Calculated properties

- a-InGaZnO4 cooled at a rate of 270 × 10¹² K/s, O atom (bonded to 2 In and 1 Zn; 2.98 Å from the defect) at an O vacancy holding one H (charge -1; as H on metal; the missing O was bonded to 1 In and 3 Zn; nearest metals In at 1.6 Å, In at 1.8 Å, Zn at 2.0 Å, Zn at 3.6 Å and In at 3.9 Å): HSE06 on r2SCAN geometries (remark: such values missed their lab check; a learned potential made the glass; metals trap two of the electrons, and in HSE06 such forms are almost never as stable as charge +1; includes a lasting rearrangement of the glass) quadrupole coupling C_Q of ¹⁷O 4.24 MHz